Computed values

Formula; System; Theory; Remark; TDE for any surviving defect [eV]
SiO2; recoiling Si atom, α-quartz structure, bonded to 4 O, 180-atom cell at 0 K, kicked about 3° off the line of one of its bonds, away from that neighbour, 66° from pointing at a bonded neighbour, 68° from the c axis, on a line that passes 1.4 Å from the Si atom 4.7 Å ahead; r2SCAN molecular dynamics; "this method missed its lab check in oxides; a lower window of damage may have been missed"; 37.4